Computed values

| formula | symmetry | case | theory | remark | maximum zone-center phonon frequency (no LO-TO splitting) [cm⁻¹] |
|---|---|---|---|---|---|
| cubic calcium titanium trioxide | No. 221 | pressure: 8 GPa | DFT (r2SCAN) | without LO-TO splitting | 652 |
| HfWN2 | P-3m1 | - | PET-OMat-S (machine-learned potential) | without LO-TO splitting | 509 |
| In6PAs5 | No. 156 | - | GFN1-xTB (tight binding) | without LO-TO splitting | 335 |
| Li2ScTa | Pmm2 | - | SevenNet-l3i5 (machine-learned potential) | without LO-TO splitting | 395 |
| SnSb2Te4 | - | two-dimensional (2D) nanosheet, ε_biax = +1.2% in plane | DFT (PBE) | without LO-TO splitting | 158 |
| MoPtSi | F-43m | - | DFT (r2SCAN) | without LO-TO splitting | 253 |
| lithium tantalum niobium oxide Li2TaNbO6 | No. 38 | pressure: 10 GPa | DFT (PBEsol) | without LO-TO splitting | 942 |
| L12 Cu3Ag | No. 221 | +2% (001) biaxial strain, out-of-plane dimension fixed | EAM (force field) | without LO-TO splitting | 215 |